Task: estimate the r2SCAN result for Tl2Ag2TiTe4 [#132].
Answer: calculated density 6.65 g/cc, formation energy ΔEcp relative to the most competing phases -9 meV atom⁻¹ and cohesive energy (E_coh) 3.09 eV atom⁻¹

Task: estimate the r2SCAN result for Ni5Zn6Ga2 [#217].
Answer: calculated density 8.55 g/cc, formation energy ΔEcp relative to the most competing phases 56 meV atom⁻¹, cohesive energy (E_coh) 3.14 eV atom⁻¹ and DOS at EF 0.54 per eV per atom

Q: What does r2SCAN+U+rVV10 give for CsMoTcO7 [#31]?
A: The calculated density is 4.67 g/cc and the formation energy ΔEcp relative to the most competing phases is 33 meV atom⁻¹.

Q: What does r2SCAN give for MgHg2CdGe2Si2P8 [#1]?
A: The calculated density is 4.71 g/cc, the formation energy ΔEcp relative to the most competing phases is 23 meV atom⁻¹ and the cohesive energy (E_coh) is 3.20 eV atom⁻¹.

Q: What does r2SCAN+rVV10 give for CsAlTa4Te4 [Immm]?
A: The calculated density is 7.98 g/cc, the formation energy ΔEcp relative to the most competing phases is -67 meV atom⁻¹, the cohesive energy (E_coh) is 5.41 eV atom⁻¹ and the DOS at EF is 0.09 per eV per atom.

Q: What does r2SCAN give for CdSe3I2 [#2]?
A: The calculated density is 4.59 g/cc and the formation energy ΔEcp relative to the most competing phases is 51 meV atom⁻¹.

Q: What does r2SCAN give for CaMg2AsP [#13]?
A: The calculated density is 2.89 g/cc, the formation energy ΔEcp relative to the most competing phases is 2 meV atom⁻¹ and the cohesive energy (E_coh) is 3.50 eV atom⁻¹.

Task: estimate the HSE06 result for NaTi7V7O24(SO4) [#1].
Answer: calculated density 3.69 g/cc and formation energy ΔEcp relative to the most competing phases 92 meV atom⁻¹

Task: estimate the r2SCAN result for post-perovskite CaPtO3.
Answer: calculated density 8.23 g/cc and cohesive energy (E_coh) 5.05 eV atom⁻¹

Task: estimate the r2SCAN+rVV10 result for Sr2GdTaO6 [P21/c].
Answer: calculated density 7.12 g/cc, formation energy ΔEcp relative to the most competing phases -36 meV atom⁻¹ and cohesive energy (E_coh) 6.82 eV atom⁻¹

Task: estimate the r2SCAN result for TiRh3Al2 [P4/nmm].
Answer: calculated density 8.26 g/cc, formation energy ΔEcp relative to the most competing phases 4 meV atom⁻¹, cohesive energy (E_coh) 5.80 eV atom⁻¹ and DOS at EF 0.26 per eV per atom

Q: What does r2SCAN give for Zr5Pb2B8 [#187]?
A: The calculated density is 7.91 g/cc, the formation energy ΔEcp relative to the most competing phases is 47 meV atom⁻¹, the cohesive energy (E_coh) is 6.43 eV atom⁻¹ and the DOS at EF is 0.27 per eV per atom.

Q: What does r2SCAN give for Ba3Sr3In2Ir2O12 [#155]?
A: The calculated density is 7.43 g/cc, the formation energy ΔEcp relative to the most competing phases is 28 meV atom⁻¹ and the cohesive energy (E_coh) is 5.19 eV atom⁻¹.

Task: estimate the r2SCAN+rVV10 result for MgAlAsTe [Pca21].
Answer: calculated density 3.85 g/cc, formation energy ΔEcp relative to the most competing phases 67 meV atom⁻¹ and cohesive energy (E_coh) 3.53 eV atom⁻¹

Q: What does r2SCAN give for W4Ni2Rh3Ir7 [#115]?
A: The calculated density is 18.56 g/cc, the formation energy ΔEcp relative to the most competing phases is 83 meV atom⁻¹, the cohesive energy (E_coh) is 6.95 eV atom⁻¹ and the DOS at EF is 0.89 per eV per atom.

Q: What does r2SCAN give for Ag2Al3C [#164]?
A: The calculated density is 5.83 g/cc, the formation energy ΔEcp relative to the most competing phases is 119 meV atom⁻¹, the cohesive energy (E_coh) is 4.02 eV atom⁻¹ and the DOS at EF is 0.25 per eV per atom.